DFT-LDA gives Si substituting for Zn in Ti2ZnN (P63/mmc) (25% Si) an average DOS within approximately ±0.4 eV of the Fermi level of 0.545 states/eV per atom.
r2SCAN meta-GGA predicts that Cr on the Fe site (Cr_{Fe}) (next to 4 Co, 4 Fe and 4 Pd) in tetragonal Fe5Co2Pd2Ni (P4/mmm) (x_Cr = 20%) (remark: doubtful: it relaxed to a cell whose proportions differ from the given one's by over 8%) has an average DOS within approximately ±0.4 eV of the Fermi level of 0.714 states/eV per atom, a spin polarization near E_F of -20.02 %, a total magnetic moment per cell of 19.47 μB and a maximum atom-resolved spin moment of 3.251 μB.
HSE06 hybrid DFT predicts that monoclinic IrPt4Pd3 (C2/m) has an average DOS within approximately ±0.4 eV of the Fermi level of 1.057 states/eV per atom.
DFT (PBEsol) predicts that Mg on the Sc site (Mg_{Sc}) in hexagonal ScAs (P6_3/mmc) (1 in every 16 substituted) has an average DOS within approximately ±0.4 eV of the Fermi level of 0.190 states/eV per atom.